Simulation summary

Q: What does r2SCAN+rVV10 give for a hexagonal MoS2(0001)/hexagonal CdS(0001)A junction?
A: The work of separation (WoS) is 0.357 J m-2, the closest atomic contact across the interface is 3.11 angstrom and the interfacial dipole is -0.227 eV.

Task: estimate the r2SCAN+rVV10 result for an Ag(100)/Cu2CdGeTe4(001) junction (remark: this method failed a lab check: work of separation).
Answer: work of separation (WoS) 1.02 J m-2

Q: What does r2SCAN+rVV10 with HSE06 band edges give for Fd-3m ZrMo2(110) on Pnnm In4Te3(010) (remark: this method failed a lab check: a barrier's change between two metals on one substrate)?
A: The barrier height Φ_Bn is 0.560 eV and the barrier height Φ_Bp is -0.0931 eV.

Q: What does r2SCAN+rVV10 give for a tetragonal ZrO2(001)/Te(10-10) junction?
A: The work of separation (WoS) is 0.344 J m-2, the closest atomic contact across the interface is 2.85 angstrom and the interfacial dipole is 0.510 eV.

Q: What does r2SCAN+rVV10 with HSE06 band edges give for RuSb2(010)/hexagonal MoTe2(0001), lattice match 2?
A: The barrier height for holes going from RuSb2 to MoTe2 is -0.0142 eV and the barrier height for electrons going from MoTe2 to RuSb2 is -0.701 eV.

Q: What does r2SCAN+rVV10 give for an As(0001)/KF(100) junction?
A: The closest atomic contact across the interface is 3.48 angstrom and the interfacial dipole is 0.522 eV.

Q: What does r2SCAN+rVV10 give for a hexagonal BN(0001)/KErTe2(10-14) junction?
A: The work of separation (WoS) is 0.301 J m-2, the closest atomic contact across the interface is 3.34 angstrom and the interfacial dipole is -0.311 eV.

Q: What does r2SCAN+rVV10 give for Ia-3 AgSbF6(100) on F-43m GaN(100)?
A: The work of separation (WoS) is 1.20 J m-2, the closest atomic contact across the interface is 2.01 angstrom and the interfacial dipole is 0.878 eV.

Q: What does r2SCAN+rVV10 give for a bcc W(111)/Ti5Si3(0001) junction?
A: The work of separation (WoS) is 5.80 J m-2, the closest atomic contact across the interface is 2.52 angstrom and the CPD is 1.41 eV.

Task: estimate the r2SCAN+rVV10 with HSE06 band edges result for P63mc ZnS(10-10) on Pmn21 Cu2HgSiS4(010).
Answer: barrier height for holes going from ZnS to Cu2HgSiS4 -0.609 eV and barrier height for electrons going from Cu2HgSiS4 to ZnS 1.19 eV

Q: What does r2SCAN+rVV10 with HSE06 band edges give for I4/mmm ZrAl3(001) on Fm-3m CaF2(111) (remark: this method failed a lab check: a barrier's change between two metals on one substrate)?
A: The barrier height Φ_Bn is 2.48 eV and the barrier height Φ_Bp is 7.01 eV.

Task: estimate the r2SCAN+rVV10 result for a cubic CdS(110)/Zn2SnO4(010) [spinel (110)] junction.
Answer: work of separation (WoS) 1.36 J m-2, closest atomic contact across the interface 2.23 angstrom and interfacial dipole 0.262 eV

Task: estimate the r2SCAN with HSE06 band edges result for Tm on an InGaP2(110) substrate (remark: this method failed a lab check: a barrier's change between two contacts on one III–V crystal; this method failed a lab check: a barrier's change between two nitrides or other such compounds on Si or Ge; 4f levels left out).
Answer: barrier height Φ_Bn 0.718 eV and barrier height Φ_Bp 1.02 eV

Task: estimate the HSE06 + SOC result for the Zn0.875Mg0.125O/Mg0.25Cd0.125Zn0.625O interface, coherently strained to (0001)-oriented GaN.
Answer: barrier height for electrons going from Zn0.875Mg0.125O to Mg0.25Cd0.125Zn0.625O -0.191 eV, computed band gap of Zn0.875Mg0.125O 2.73 eV and computed band gap of Mg0.25Cd0.125Zn0.625O 2.66 eV

Q: What does HSE06 + SOC give for AlSb/AlAs0.1875Sb0.8125 on GaSb(001)?
A: The barrier height for electrons going from AlSb to AlAs0.1875Sb0.8125 is -0.113 eV, the barrier height for holes going from AlSb to AlAs0.1875Sb0.8125 is 0.0975 eV, the computed band gap of AlSb is 1.46 eV and the computed band gap of AlAs0.1875Sb0.8125 is 1.44 eV.

Task: estimate the r2SCAN+rVV10 with HSE06 band edges result for Pm-3n V3Sb(111) on I41/amd TbVO4(100) (remark: this method failed a lab check: a barrier's change between two metals on one substrate; 4f levels left out).
Answer: barrier height Φ_Bn 0.415 eV and barrier height Φ_Bp 4.04 eV